Calculations on a Ga atom (bonded to 4 O at 1.86 to 1.90 Å) in non-crystalline In-Ga oxide of metal composition In:Ga = 1:5 (defect-free, melt-quenched sample 7) with LAK on r2SCAN geometries (remark: such values missed their lab check; a learned potential made the glass) yield a ⁷¹Ga quadrupolar coupling constant C_Q of 18.2 MHz.
Calculations on a Ga atom (bonded to 4 O; 3.84 Å from the defect) at interstitial H (charge -1; as H on metal; nearest metals Zn at 1.6 Å, Zn at 1.7 Å, Zn at 2.8 Å, Ga at 3.0 Å and Zn at 3.1 Å) in non-crystalline Ga-Zn oxide of metal composition Ga:Zn = 2:1 with LAK on r2SCAN geometries (remark: such values missed their lab check; a learned potential made the glass; usually not the lowest form at this charge) yield a ⁷¹Ga quadrupolar coupling constant C_Q of 12.9 MHz.
Calculations on a Ga atom (bonded to 4 O; 3.05 Å from the defect) at interstitial H (charge +1; as a hydroxyl; nearest metals Ga at 2.4 Å, Ga at 2.4 Å, Ga at 2.8 Å, Zn at 3.0 Å and Ga at 3.1 Å) in amorphous InGaZnO_x (In/Ga/Zn molar ratio 1/4/1) with r2SCAN (remark: such values missed their lab check; a learned potential made the glass) yield a ⁷¹Ga quadrupolar coupling constant C_Q of -11.2 MHz and an electric field gradient asymmetry parameter of 0.51.
With HSE06 on r2SCAN geometries, we obtain for a Ga atom (bonded to 4 O; 3.04 Å from the defect) at an O vacancy (charge +2; the missing O was bonded to 2 In and 1 Ga; nearest metals In at 2.1 Å, In at 2.7 Å, Ga at 3.0 Å, Ga at 3.0 Å and Ga at 3.2 Å) in non-crystalline In-Ga oxide of metal composition In:Ga = 1:1 (remark: such values missed their lab check; a learned potential made the glass; includes a lasting rearrangement of the glass) a ⁷¹Ga quadrupolar coupling constant C_Q of -15.6 MHz.
Calculations on a Ga atom (bonded to 5 O; to 4 O without the defect; 3.61 Å from the defect) at interstitial H (charge +1; as a hydroxyl; nearest metals Ga at 2.3 Å, Ga at 2.4 Å, Ga at 2.7 Å, Ga at 2.9 Å and Ga at 3.1 Å) in amorphous Ga-Zn oxide (Ga:Zn = 5:1) with HSE06 on r2SCAN geometries (remark: such values missed their lab check; a learned potential made the glass) yield a ⁷¹Ga quadrupolar coupling constant C_Q of -17.7 MHz.
With LAK on r2SCAN geometries, we obtain for a Ga atom (bonded to 4 O at 1.82 to 1.87 Å) in amorphous In-Ga-Zn oxide (In:Ga:Zn = 2:3:1) (defect-free, quenched sample 8) (remark: such values missed their lab check; a learned potential made the glass) a ⁷¹Ga quadrupolar coupling constant C_Q of 16.7 MHz.
With HSE06 on r2SCAN geometries, we obtain for a Ga atom (bonded to 4 O; 3.61 Å from the defect) at an O vacancy holding one H (charge -1; as H on metal; the missing O was bonded to 3 Ga; nearest metals Ga at 1.9 Å, Ga at 2.1 Å, Ga at 2.4 Å, Ga at 2.7 Å and Ga at 3.4 Å) in non-crystalline In-Ga oxide of metal composition In:Ga = 1:2 (remark: such values missed their lab check; a learned potential made the glass; it may ionize in a larger cell; metals trap two of the electrons, and in HSE06 such forms are almost never as stable as charge +1; the sign means little, as η is near 1) a ⁷¹Ga quadrupolar coupling constant C_Q of -29.5 MHz.
Calculations on a Ga atom (bonded to 5 O at 1.83 to 2.24 Å) in non-crystalline Ga-Zn oxide of metal composition Ga:Zn = 1:2 (defect-free, melt-quenched sample 4) with r2SCAN with semicore states (remark: such values missed their lab check; a learned potential made the glass) yield a ⁷¹Ga quadrupolar coupling constant C_Q of 23.1 MHz.